First-principles data

[HSE06 on r2SCAN geometries] amorphous In-Ga oxide (In:Ga = 1:2), O atom (bonded to 2 In and 1 Ga; to 2 In and 2 Ga without the defect; 3.14 Å from the defect) at interstitial H (charge -1; as H on metal; nearest metals Ga at 1.6 Å, In at 1.9 Å, Ga at 2.9 Å, Ga at 3.3 Å and In at 3.6 Å) (remark: such values missed their lab check; a learned potential made the glass; usually not the lowest form at this charge): quadrupole coupling C_Q of ¹⁷O = 5.31 MHz
[DFT-r2SCAN] In-Ga-Zn oxide (amorphous, 2:3:1 metal atomic ratio), O atom (bonded to 1 In, 1 Ga and 1 Zn; 3.82 Å from the defect) at an O vacancy (charge 0; the missing O was bonded to 1 In and 2 Ga; nearest metals In at 1.6 Å, Ga at 1.8 Å, Ga at 2.1 Å, In at 2.9 Å and In at 3.6 Å) (remark: such values missed their lab check; a learned potential made the glass): quadrupole coupling C_Q of ¹⁷O = 4.72 MHz, field-gradient asymmetry η = 0.54
[HSE06 on r2SCAN geometries] a-In-Zn-O (cation ratio In:Zn = 1:2), O atom (bonded to 2 In and 1 Zn; 3.90 Å from the defect) at an O vacancy with one H 2.6 Å away (charge -1; as H on metal; the missing O was bonded to 2 In and 1 Zn; the metals nearest to the vacant site are Zn at 1.7 Å, In at 1.7 Å, In at 1.9 Å, In at 3.2 Å and Zn at 3.7 Å) (remark: such values missed their lab check; a learned potential made the glass; metals trap two of the electrons, and in HSE06 such forms are almost never as stable as charge +1): quadrupole coupling C_Q of ¹⁷O = 3.19 MHz
[LAK on r2SCAN geometries] amorphous In-Zn oxide (In:Zn = 1:5), O atom (bonded to 4 Zn; 3.55 Å from the defect) at interstitial H (charge +1; as a hydroxyl; nearest metals Zn at 2.3 Å, Zn at 2.4 Å, Zn at 2.5 Å, Zn at 2.6 Å and Zn at 3.1 Å) (remark: such values missed their lab check; a learned potential made the glass): quadrupole coupling C_Q of ¹⁷O = -1.13 MHz